Calculations on Fe4YLa3O12 (Pm) with r2SCAN+U yield a pressure coefficient of the band gap dE_g/dP of -0.4 meV/GPa, a calculated band-gap deformation potential dE_g/d ln V of 0.08 eV, a calculated dE_g^dir/d ln V of 0.08 eV, a volume dependence of the magnetic moment, ∂ln m/∂ln V of 0.12 and a bulk modulus B of 179 GPa.

Calculations on MoOF3 (Cm) with r2SCAN+U+rVV10 yield a pressure coefficient of the band gap dE_g/dP of -55.4 meV/GPa, a calculated band-gap deformation potential dE_g/d ln V of 2.23 eV, a calculated dE_g^dir/d ln V of 1.52 eV, a volume dependence of the magnetic moment, ∂ln m/∂ln V of 0.01 and a bulk modulus B of 40.2 GPa.

With r2SCAN, we obtain for CuTa2O6 (Immm) a pressure coefficient of the band gap dE_g/dP of 0.5 meV/GPa, a calculated band-gap deformation potential dE_g/d ln V of -0.09 eV, a calculated dE_g^dir/d ln V of 0.12 eV, a volume dependence of the magnetic moment, ∂ln m/∂ln V of 0.17 and a bulk modulus B of 204 GPa.

With r2SCAN+rVV10, we obtain for C14H8AgN5 (C2/c) a pressure coefficient of the band gap dE_g/dP of -114 meV/GPa, a calculated band-gap deformation potential dE_g/d ln V of 1.72 eV, a calculated dE_g^dir/d ln V of 1.50 eV and a bulk modulus B of 15.1 GPa.

Calculations on W2Tl3Cl9 (P6_3/mmc) with r2SCAN+U+rVV10 yield a pressure coefficient of the band gap dE_g/dP of -83.0 meV/GPa, a calculated band-gap deformation potential dE_g/d ln V of 1.85 eV, a calculated dE_g^dir/d ln V of -0.12 eV, a volume dependence of the magnetic moment, ∂ln m/∂ln V of 0.25 and a bulk modulus B of 22.3 GPa.

With r2SCAN+U, we obtain for V3MnO9 (C2/c) a pressure coefficient of the band gap dE_g/dP of -54.8 meV/GPa, a calculated band-gap deformation potential dE_g/d ln V of 2.10 eV, a calculated dE_g^dir/d ln V of 2.10 eV, a volume dependence of the magnetic moment, ∂ln m/∂ln V of 0.04 and a bulk modulus B of 38.3 GPa.

Calculations on C15H10BF2NO (P-1) with r2SCAN+rVV10 yield a pressure coefficient of the band gap dE_g/dP of -66.8 meV/GPa, a calculated band-gap deformation potential dE_g/d ln V of 0.91 eV, a calculated dE_g^dir/d ln V of 0.86 eV and a bulk modulus B of 13.7 GPa.

With r2SCAN+rVV10, we obtain for C8H10Cu2F4N4O2 (P21/c) a pressure coefficient of the band gap dE_g/dP of -54.0 meV/GPa, a calculated band-gap deformation potential dE_g/d ln V of 1.64 eV, a calculated dE_g^dir/d ln V of 1.63 eV, a volume dependence of the magnetic moment, ∂ln m/∂ln V of 0.02 and a bulk modulus B of 30.4 GPa.